Within G0W0@ωB97X-D3(BJ)//ωB97X-D3(BJ), gaseous Hf(MeCp)Me (name: methyl(methylcyclopentadienyl)hafnium) (remark: not checked against measurements; spin-contaminated) is found to have an IE of occupied level 7, numbered from the top with degenerate levels merged of 13.3 eV, an IE of occupied level 8, numbered from the top with degenerate levels merged of 13.7 eV, an IE of occupied level 9, numbered from the top with degenerate levels merged of 14.8 eV, an IE of occupied level 10, numbered from the top with degenerate levels merged of 14.8 eV, an IE of occupied level 11, numbered from the top with degenerate levels merged of 16.9 eV and an IE of occupied level 12, numbered from the top with degenerate levels merged of 17.8 eV.

Al_B in hexagonal boron nitride (net spin moment: 0 μB for charge 0, 1 μB for charge -1) was studied in DD-r2SCAN + one-dimensional multiphonon theory with HSE06 coupling (remark: one charge is never the lowest (negative U); one vibration describes it poorly; from an extrapolated curve; such values missed their lab check badly, and real capture can be far faster), where its direct MPE electron capture cross section at room temperature (initial charge 0) equals 1.1e-14 cm².

the reaction Ru(C2H5)Cp(CO)2* → Ru(C2H5)(CO)2* + (Cp)* on Ru(10-15) precovered with 8.9 O per nm² (surface cell area 1.69 nm²) was studied in harmonic transition-state theory on r2SCAN+rVV10//rev-vdW-DF2 (remark: the same calculation in rev-vdW-DF2 missed its lab check on clean surfaces' barriers; the layer rearranges into a higher form than its reference, and a lower one may exist; the layer has a lower arrangement that the search missed; the search may have missed a lower arrangement of the layer; DFT didn't follow the whole path; may be too fast, as any rise to the separated fragments isn't counted), where its log10 k_fwd (s⁻¹) at 200 °C equals -3.7, its log10 k_fwd (s⁻¹) at 300 °C equals -0.8 and its log10 k_fwd (s⁻¹) at 400 °C equals 1.3.

Within DD-RSH-CAM, Rh on Ga's site in zinc-blende GaSb (F-43m) (remark: an unsure finite-size correction; spin-orbit coupling matters here, and is left out; less sure for a partly filled d or f shell; a lower state may be missing) is found to have a charge-state transition level (0/-1) referenced to the VBM of 0.49 eV and a charge-state transition level (0/-1) under the CBM of 0.52 eV.

Ru(EtCp)2 adsorbed on bare Cu(100) (coverage 0.99 per nm², intact) was studied in r2SCAN+rVV10 (remark: partly dissociated, with a bond stretched by over 18%), where its shortest bond length between an Ru atom of the adsorbate and an Cu atom of the surface equals 2.57 Å, its shortest bond length between an C atom of the adsorbate and an Cu atom of the surface equals 2.07 Å, its largest change in Ru–C bond distance upon adsorption equals 2.654 Å, its largest change in C–H bond distance upon adsorption equals 0.056 Å and its largest adsorption-induced change in C-C bond length equals 0.023 Å.

Within HSE06 on r2SCAN geometries, In substituting for Si at the Si core of an intrinsic (vacancy-type) Frank partial in SiC (silicon carbide) (No. 186) (4H polytype, b = 1/4[0001], ξ along ⟨11-20⟩, faulted (0001) plane, lowest-energy core among those searched, 12.3 Å line length per defect) (remark: the same calculation in r2SCAN missed its lab check in Si; the clean core has a lower form, which was corrected for) is found to have an E_b to the dislocation (E_b > 0 attractive), E_F − E_VBM = 0.59 eV of 3.91 eV and an E_b to the dislocation (E_b > 0 attractive), E_F − E_VBM = 2.27 eV of 1.87 eV.

Within HISS, a vacancy of N next to interstitial H in beta-Si3N4 (P63/m) (on the N site with 3 Si neighbours at a mean 1.74 Å, net spin 0 μB at charge -2 and 1 μB at charge -3) (remark: such values missed their lab check) is found to have a vertical electron photoionization energy of the defect in charge state -3 of 1.51 eV and a vertical transition energy for radiative hole capture, initial charge state -3 of 5.12 eV.

near-interface Ga dangling bond (N3 backbonds) + SH, Si3N4 on polar GaN (depth 0.6 Å in the GaN, Ga-polar (0001) face against Si3N4, interface 1) was studied in r2SCAN meta-GGA (remark: one site in one model; the site was built around H, so may be tight; a lower structure may be missing; not checked against measurements), where its SH binding energy (positive = bound) vs. the free radical, charge state 0 before and after equals 1.37 eV, its E_b relative to an isolated SH radical (positive if bound), E_F at midgap of GaN equals 0.68 eV and its E_b (positive = bound) vs. free SH radical, E_F = E_CBM of GaN equals 1.37 eV.

The N_i-Ge_Al associate in 2H-aluminum nitride (charge state 0, Cs symmetry) was studied in HSE06 at r2SCAN's lattice, where its N–N bond length at the defect equals 1.460 Å.

Fe_Al in rhombohedral perovskite lanthanum aluminate (net spin moment: 5 μB for charge 0, 4 μB for charge -1) was studied in r2SCAN meta-GGA, where its configuration coordinate displacement ΔQ for the 0/-1 transition equals 2.02 amu^½ Å and its maximum ionic displacement between the 0 and -1 charge states equals 0.08 Å.

Interstitial Na in wurtzite GaN (P63mc) (charge +1, no free-carrier scattering, 1e20 defects/cm³, averaged over directions) was studied in PBEsol (partly with r2SCAN force constants) + T-matrix and Boltzmann transport (remark: the same calculation in r2SCAN missed its lab check on dopants that give free carriers; the defect's scattering is probably a little low), where its drop in κ_lat at room temperature equals 40 % and its additional thermal resistivity at room temperature equals 3.0 m K/kW.

Er_Sc in ScAl7N8 (No. 8) (chemically ordered alloy) was studied in r2SCAN with HSE06 band edges, where its highest stable charge state equals 1 e and its lowest stable charge state equals 0.00 e.

the reaction of the HF2⁻ anion with MoO2(OH)–OMoO2OH (model compound for MoO3) that cleaves the Mo–O linkage in water (extra explicit waters: 2, etchant: 1 M, path: new group binds to the metal first) was studied in ωB97M-V/C-PCM//B3LYP-D4 (remark: this method missed its lab check; the metal has fewer neighbors than in many solids, so may react far more easily than its film; the metal may hold too few waters; ωB97M-V's barriers on metals are below measured ones; forms with a further bridge, which can be much lower, were left out), where its free energy of activation ΔG_act (25 °C, max. rise from reactants or any prior minimum) equals 47.8 kJ/mol and its log10(k_Eyring/s⁻¹) per bond at 25 °C with 1 mol/L etchant equals 4.4.

Within HSE06 hybrid DFT, O interstitial near the amorphous Al2O3/amorphous InGa3Zn2O8 interface (1.9 Å into the amorphous InGa3Zn2O8 from interface 1, bonded to 2 Ga + 1 Zn at charge +1, bonded to 1 Ga + 1 In + 1 Zn at charge -2) (remark: one site in one model; includes a wider rearrangement of the stack; the defect moves or rebonds away from this site; not converged with the cell's size; its depth differs with its charge; this method missed its lab check) is found to have an effective correlation energy U for defect charge q = -1 of -1.54 eV.

Within r2SCAN+rVV10, the etch step (*O)SiF3 + CF3(g) → *OCF3 + SiF3(g) (CF3• breaking the last Si-O back bond, from the O side; once the site has reacted with 1 HF) on amorphous SiO2 with 4.1 F per nm² (at a site where one Si atom starts bonded to F at 1.56, F at 1.56, F at 1.57, O at 1.60 Å, 1.45 nm² cell) (remark: one patch of a glass that a learned potential made; one site of one small amorphous model; the surface is metastable, as it has a lower form) is found to have a zero-point correction to the activation barrier from the adsorbed state of -0.03 eV, a ΔZPE of the transition state relative to the separated reactants of 0.00 eV, a zero-point correction to the adsorption energy before reaction of 0.02 eV and a ΔE_ZPE for the reaction, from isolated reactants to isolated products of 0.01 eV.

Within r2SCAN meta-GGA, chlorine incorporated in place of oxygen in an amorphous oxide of In, Ga and Zn in the atomic ratio 1:1:2 (charge +1, as a chloride ion, with Cl bonded to Zn at 2.35 Å, Zn at 2.40 Å, Ga at 2.67 Å) (remark: a learned potential made the glass; a lower form exists) is found to have a highest harmonic frequency from a partial Hessian of the defect atoms only of 219 cm^-1 and a net Bader charge of that chlorine atom of -0.64 e.

Within ωB97M-V/SMD//B3LYP-D4, H3O⁺-assisted cleavage of the Si–Ge bond by HF in water for the SiH(GeH3)(OH)-GeH3 cluster model of SiGe (1 M pre-complexed etchant, +3 explicit H2O, associative route, alternative to the lowest route found) (remark: this method missed its lab check; ωB97M-V's barriers for Ge and SiGe are far above those from measured etch rates) is found to have a free energy of activation ΔG_act (25 °C, max. rise from reactants or any prior minimum) of 91.5 kJ/mol.

GaSb (F-43m) with P on 3.12% of the Sb sites (5.5×10²⁰ cm⁻³) (periodic array of neutral dopants, at the undoped r2SCAN+rVV10 lattice, no spin-orbit coupling) was studied in TASK on r2SCAN geometries (remark: not checked against measurements), where its conduction band energy at the L point with respect to the CBM in the pristine host equals 0.225 eV, its doping-induced shift of the L valley relative to the conduction band edge equals 0.033 eV, its E_c(0.81 ΓX) − E_CBM in the undoped host equals 0.684 eV and its doped-minus-undoped energy of the conduction valley at fraction 0.81 along Γ–X, each referenced to its own band edge equals 0.063 eV.

Within ωB97X-D3(BJ), the formation of Mo(SiF2I)I3 from MoI4 and SiF2 via gas-phase insertion is found to have a molar reaction entropy Δ_rS at T = 298 K and p = 1 bar of -160.4 J/(mol K) and a ΔZPVE from reactants to products of 7.1 kJ/mol.

Within r2SCAN+rVV10, the reaction Y-O + HCl → Y-Cl + H-O of one molecule with one Y-O bond in amorphous phase of Y2O3 (after reaction at a representative 2.23 Å Y–O bond, attacked Y with 6 O neighbours, leaving O with 4 Y at 104°, 110°, 115° to the bond) (remark: a learned potential made the glass; other bonds change too; the molecule falls apart with no barrier; the attacked bond doesn't fully break) is found to have a Bader charge on Y at the site of attack of 2.19 e, a net Bader charge on the departing O of -1.42 e, a Bader charge on the Cl atom of the molecule of -0.77 e and an AIM charge on the hydrogen atom being transferred of 0.62 e.

Cd on Mg's site in MgO (Fm-3m) (charge +1, spin 1/2, about D2h symmetry) was studied in PBEsol on HSE06 geometries, where its total spin population on the Cd atoms equals 0.12 electrons, its total spin population on the Mg atoms equals 0.00 electrons and its total spin population on the O atoms equals 0.88 electrons.

Within r2SCAN meta-GGA, an In atom (bonded to 6 O; 2.65 Å from the defect) at interstitial H (charge -1; as a hydroxyl; nearest metals Zn at 2.3 Å, Ga at 2.5 Å, In at 2.7 Å, In at 3.0 Å and Ga at 3.1 Å) in amorphous oxide with a metal composition of In:Ga:Zn = 2:3:1 (remark: not checked against measurements; a learned potential made the glass; it may ionize in a larger cell; metals trap two of the electrons, and in HSE06 such forms are almost never as stable as charge +1; includes a lasting rearrangement of the glass; without the cell's charged background, about 0.2 eV higher per unit of positive charge; with the core hole its sign may differ) is found to have an In 1s XPS binding energy shift (initial-state approximation) referenced to the mean of all In sites in the defect-free film of -0.28 eV and an initial-state chemical shift of the In 1s XPS binding energy from the same atom's defect-free value of -0.13 eV.

Within r2SCAN molecular dynamics, one impact of a neutral 25 eV Br atom on bare (-111)-oriented monoclinic HfO2 surface (normal incidence, impact parameters 0.80 Å to O (1.2 Å deep) and 1.59 Å to Hf (1.2 Å deep), slab at 0 K, depth measured from the topmost host atom, positive inward) (remark: one trajectory, not a mean) is found to have a kinetic energy of the projectile at t = 1.2 fs of 25.14 eV, a kinetic energy of the projectile at t = 9.2 fs of 25.31 eV, a kinetic energy of the projectile at t = 17.3 fs of 25.54 eV, a kinetic energy of the projectile at t = 25.3 fs of 25.20 eV, a kinetic energy of the projectile at t = 33.5 fs of 22.22 eV and a kinetic energy of the projectile at t = 43.7 fs of 11.94 eV.

Within r2SCAN meta-GGA, SiC (polytype 4H, P63mc) with 3.8×10²⁰ cm⁻³ of In impurities at 0.781% occupancy of the Si sublattice (neutral dopants repeated periodically, hexagonal (h) site with 4 C neighbors, r2SCAN lattice constants of the undoped host, site symmetry 3m) (remark: not checked against measurements; another form is close in energy, and other methods may prefer it) is found to have an average relative change in lattice parameter for an unconstrained cell of 0.131 %, a stress-free strain along c of 0.165 %, a basal-plane strain upon cell relaxation of 0.115 %, a Δa/a per unit doping concentration of 3.48 Å3 and a theoretical strain-induced band-gap shift (dopant lattice strain only) of -0.002 eV.

bulk BAs (F-43m) in which Si substitutes for 6.25% of the B (N_Si = 2.3×10²¹ cm⁻³) (neutral dopants arranged periodically, fixed undoped r2SCAN cell, without spin-orbit interaction) was studied in LAK on r2SCAN geometries (remark: the same calculation in HSE06 missed its lab check), where its Drude effective mass of the dopant-free host with as many conduction electrons, modelled with rigid bands equals 0.419 m_e and its ħω_p (unscreened, undoped host in the RBA, equal electron density) equals 2.74 eV.

Within CCSD(T)//ωB97X-D3(BJ), the gas-phase dissociation AlCl2(OSiMe3) → AlCl2 + OSiMe3 (remark: not checked against measurements) is found to have a bond strength (BDE, 0 K) of 5.84 eV.

P migration by the interstitial mechanism in IrSi (Pnma) (at rest P takes a site of Si and pushes that atom out, in the fastest direction, along [010], under 1 bar each of PH3 and H2, as if the solution stayed dilute and no compound formed) was studied in r2SCAN + harmonic transition-state theory (remark: not checked against measurements; the lowest interstitial has a host atom off its site, which may take a high barrier to reach; in the undisturbed crystal it would dissolve less, bind to vacancies more strongly and perhaps move faster; one saddle of the network is mostly a move of host atoms, with an assumed prefactor; one hop wasn't confirmed by a DFT saddle, so a barrier may be higher), where its log10 permeability in atoms/(m·s) at 100 °C equals -21.0, its log10 permeability in atoms/(m·s) at 400 °C equals -1.5 and its log10 permeability in atoms/(m·s) at 800 °C equals 7.6.

TaF5 adsorbed on the CH3-precovered Si-terminated TaSi2(10-12) surface (6.5 CH3/nm²) (surface cell area 1.53 nm²) was studied in optB88-vdW//rev-vdW-DF2 (remark: the same calculation in rev-vdW-DF2 missed its lab check on clean surfaces; the surface itself rearranges; it binds differently on the clean surface), where its adsorption energy relative to that on the clean surface (positive = destabilized) equals 0.26 eV.

Within r2SCAN+rVV10, a bilayer of GaSe-type Ga2SSe (Se-Ga-Ga-S from the bottom) on PtSe2 sliding from AbC AccA to AbC BaaB stacking (site order bottom to top, uppercase = anion, coherently strained layers) (remark: not checked against measurements; the shear stress is rough) is found to have a peak interlayer shear stress (out of AbC BaaB stacking) of 352 MPa.

Ag_Sc in C-type scandium oxide (Wyckoff 8a site, 6-fold coordinated by O, mean neighbour distance 2.12 Å) was studied in HSE06 hybrid DFT, where its highest stable charge state equals 2 e and its lowest stable charge state equals -2 e.

B_i in zinc-blende gallium phosphide (net charge +1 e) was studied in HSE06 hybrid DFT (remark: from a small supercell, whose images affect the defect strongly), where its smallest eigenvalue of the on-site force-constant matrix of B equals 5.6 eV/Å², its B self-force constant in the principal direction of intermediate stiffness equals 19.2 eV/Å² and its maximum principal value of the onsite force-constant tensor Φ_ii of the boron atom equals 25.2 eV/Å².

Within DD-r2SCAN, Sc_Sn in tetragonal rutile tin dioxide (net spin moment: 2 μB for charge +1, 1 μB for charge 0) is found to have a configuration coordinate displacement ΔQ for the +1/0 transition of 3.22 amu^½ Å and a maximum ionic displacement between the +1 and 0 charge states of 0.18 Å.